Computed values

Task: estimate the Boltzmann equation in r2SCAN result for O₇Sn₂Sr₃ [Cmc2₁].
Answer: share of the lattice thermal conductivity that is tunnelling between modes at 300 K by the Boltzmann equation in r2SCAN 23.32 %, ratio of the best direction's lattice thermal conductivity to the worst's at 300 K by the Boltzmann equation in r2SCAN 1.36, lattice thermal conductivity in its worst direction at 300 K by the Boltzmann equation in r2SCAN 2.05 W/(m K), mean width of the phonons, as a share of their frequency, at 300 K by the Boltzmann equation in r2SCAN 3.78 % and mean lattice thermal conductivity in r2SCAN at 300 K 2.45 W/(m K)

Task: estimate the Boltzmann equation in r2SCAN result for ordered Mg₀.₈Zn₀.₂Se [R3m].
Answer: share of the lattice thermal conductivity that is tunnelling between modes at 300 K by the Boltzmann equation in r2SCAN 0.92 %, ratio of the best direction's lattice thermal conductivity to the worst's at 300 K by the Boltzmann equation in r2SCAN 1.41, lattice thermal conductivity in r2SCAN at 300 K in the worst direction 11.01 W/(m K), mean width of the phonons, as a share of their frequency, at 300 K by the Boltzmann equation in r2SCAN 0.81 % and mean lattice thermal conductivity at 300 K by the Boltzmann equation in r2SCAN 14.02 W/(m K)